Compound, Symmetry, System, Functional, Remark, Result
Ga3N2P, "P31m, No. 157", -, LDA, -, theoretical gap between filled and empty levels 0.123 eV
In8PAs3Sb4, "Pmm2, No. 25", "Mg at the In position (Mg_In) (site 8 of 8), 1 out of 16", GGA-PBEsol, -, theoretical gap between filled and empty levels 0.000 eV
Cd2GeAs4, "Pnma, No. 62", "Pd at the Cd position (Pd_Cd), 1 out of 8", r²SCAN+D3(BJ), doubtful, theoretical gap between filled and empty levels 0.000 eV
Ga4In2As5Sb, "C2, No. 5", "Ge at the As position (Ge_As) (site 1 of 3), 1 out of 10", LDA, -, theoretical gap between filled and empty levels 0.000 eV
ZnHgSSe, "Cm, No. 8", -, r²SCAN, -, theoretical gap between filled and empty levels 0.157 eV
ordered Ga0.5Al0.5O, "R-3m, No. 166", -, AM05, -, theoretical gap between filled and empty levels 0.000 eV
BiIn2SbTe4, "P2/m, No. 10", -, r²SCAN+D3(BJ), -, theoretical gap between filled and empty levels 0.000 eV
chalcopyrite copper indium diselenide, -, "Ca at the In position (Ca_In), 1 out of 8", GGA-PBEsol, -, theoretical gap between filled and empty levels 0.000 eV
ZnCd4MgTe6, "P3m1, No. 156", "Tl at the Cd position (Tl_Cd) (site 3 of 4), 1 out of 12", GGA-PBEsol, -, theoretical gap between filled and empty levels 0.000 eV
Zr2TiS3Se3, -, "Ta substituting for Zr (next to 3 S and 3 Se) in a sheet, 1 in 6", GGA-PBEsol, -, theoretical gap between filled and empty levels 0.000 eV; theoretical widest gap near the Fermi level 0.249 eV
ZrTi2SnSe8, -, sheet, r²SCAN, -, theoretical gap between filled and empty levels 0.082 eV
Al3B2As5, "R3m, No. 160", "neutral B monovacancy (V_B) (site 1 of 2), cell size N_atoms = 70", HSE, -, theoretical gap between filled and empty levels 0.000 eV
B-Ta2O5, C2/c, "Mo substituting for Ta, 12.5% Mo", DD-r²SCANH, -, theoretical gap between filled and empty levels 2.466 eV; net spin moment of the cell 1 μB; largest spin moment on one atom 0.845 μB
Nb6Mg3O11, "P-3m1, No. 164", "Pb at the Nb position (Pb_Nb), 1 out of 12", GAM, "doubtful: the moment doesn't fit the electron count, so bands are partly filled on this k-mesh", theoretical gap between filled and empty levels 0.000 eV
SnGe2SSe2, "P1, No. 1", -, WC, -, theoretical gap between filled and empty levels 0.080 eV
CdCu2SiS2Te2, "Fmm2, No. 42", "Bi at the Te position (Bi_Te), 1 out of 8", GGA-PBEsol, -, theoretical gap between filled and empty levels 0.000 eV
ordered Sc0.875Ga0.125N, "C2/m, No. 12", "C at the N position (C_N) (site 2 of 4), 1 out of 24", GGA-PBEsol, -, theoretical gap between filled and empty levels 0.000 eV
Zn4CsP3, "P4/mmm, No. 123", "Bi at the Zn position (Bi_Zn), 1 out of 16", MS0, -, theoretical gap between filled and empty levels 0.000 eV
GaIn2BAs4, "Pmm2, No. 25", -, PBEsol+D3(BJ), "doubtful: the k-points may have missed a band edge, or a crossing of bands", theoretical gap between filled and empty levels 0.115 eV
GeSi13, "R3m, No. 160", "neutral Si monovacancy (V_Si) (site 9 of 13), cell size N_atoms = 42", B3LYP, "doubtful: the moment doesn't fit the electron count, so bands are partly filled on this k-mesh", theoretical gap between filled and empty levels 0.000 eV; net spin moment of the cell 1 μB; largest spin moment on one atom 0.144 μB
MgZnO2, P4/nmm, "Cu substituting for Zn, 1 in 8", HSE, -, theoretical gap between filled and empty levels 3.164 eV; net spin moment of the cell 1 μB; largest spin moment on one atom 0.734 μB
Hf2InCuO6, "R3, No. 146", "neutral Hf monovacancy (V_Hf) (site 1 of 2), cell size N_atoms = 40", HSE06+D3(BJ), -, theoretical gap between filled and empty levels 1.826 eV; net spin moment of the cell 4 μB; largest spin moment on one atom 0.819 μB
Zn2Cd3Mg3Se8, "P-4, No. 81", "Sb at the Cd position (Sb_Cd) (site 2 of 2), 1 out of 6", HISS, -, theoretical gap between filled and empty levels 0.000 eV
ordered Ge0.3125Si0.6875, "Cm, No. 8", "neutral Si monovacancy (V_Si) (site 8 of 11), cell size N_atoms = 32", HSE, -, theoretical gap between filled and empty levels 0.000 eV